r2SCAN gives the (101) surface of Pt2RhSb in P4/mmm (ending in PtSb over PtRh) a WF of 4.49 eV.
r2SCAN gives the (0001) surface of Ca2PdAuAs2 in P-6m2 (ending in half a plane of AuAs over Ca) a WF of 5.04 eV.
r2SCAN+rVV10 predicts that the (100) facet of BaAu2Sb2 in P21/m, #11 (outermost layer Sb, subsurface BaAuSb) has a WF of 4.03 eV.
r2SCAN gives the (001) facet of LaNi2As2 in P4/nmm, #129 (outermost layer Ni, subsurface 2 As) a WF of 4.44 eV.
r2SCAN predicts that the (001) surface of Mg6GaGe2 in Immm (ending in Mg2Ge over Mg2Ga) has a WF of 4.08 eV.
r2SCAN predicts that the (100) surface of Sc6CN2 in C2/m (ending in ScN over Sc) has a WF of 2.69 eV.
r2SCAN predicts that the (001) surface of Fe3Co in P4/mmm (ending in FeCo over 2 Fe) has a WF of 3.74 eV.
r2SCAN gives the (010) surface of Ba2Mg3Si4 in C2/m (ending in Ba2Mg3Si4 over Ba2Mg3Si4) a WF of 3.30 eV.
r2SCAN gives the (101) facet of Ba3Lu2O7 in I4/mmm, #139 (outermost layer O, subsurface Ba) a WF of 4.63 eV.
r2SCAN gives the (101) facet of La2Ir3Sb4 in Pnma, #62 (outermost layer La, subsurface LaSb, a half layer of Ir and Sb) a WF of 3.02 eV.
r2SCAN gives the (0001) facet of Y10Ge3Sb3 in P-62m, #189 (outermost layer a half layer of Y, subsurface Y3Sb3) a WF of 2.25 eV.
r2SCAN predicts that the (010) facet of Y2PtS in Cmcm, #63 (outermost layer S, subsurface Y) has a WF of 2.58 eV.
r2SCAN gives the (101) facet of CaRu2GeP in I4mm, #107 (outermost layer P, subsurface Ru) a WF of 4.47 eV.
r2SCAN predicts that the (11-20) surface of YRu3B2 in P6/mmm (ending in half a plane of Ru over YRuB2) has a WF of 3.94 eV.
r2SCAN gives the (001) surface of MnCoAl2 in P4/mmm (ending in MnCo over 2 Al) a WF of 3.67 eV.
r2SCAN gives the (011) facet of Ca5MgIn6 in Immm, #71 (outermost layer In, subsurface Ca and In) a WF of 3.41 eV.
r2SCAN+rVV10 gives the (21-30) facet of CsScCl3 in P63/mmc, #194 (outermost layer a half layer of Cl, subsurface Cl (out of CsCl), Cs (out of CsCl), a half layer of Cl and 2 Sc) a WF of 1.95 eV.
r2SCAN predicts that the (111) facet of Heusler Co2TiGe (outermost layer Co, subsurface Ge) has a WF of 3.77 eV.
r2SCAN gives the (10-11) facet of Ni3Cu in P-6m2, #187 (outermost layer Ni, subsurface Cu) a WF of 4.69 eV.
r2SCAN predicts that the (11-21) facet of Zr3RhPd2Al3 in P-62m, #189 (outermost layer RhAl, subsurface Zr) has a WF of 4.36 eV.
r2SCAN predicts that the (110) surface of VAs in Cmcm (ending in As over 2 V) has a WF of 5.03 eV.
r2SCAN gives the (110) surface of Nd2CdGe2 in P4/mbm (ending in Ge over Nd2Ge2) a WF of 4.19 eV.
r2SCAN gives the (101) surface of YZn12 in I4/mmm (ending in half a plane of Zn over Zn and 4 Zn) a WF of 4.37 eV.
r2SCAN predicts that the (0001) facet of Pt2Al3 in P-3m1, #164 (outermost layer Al, subsurface Pt) has a WF of 4.30 eV.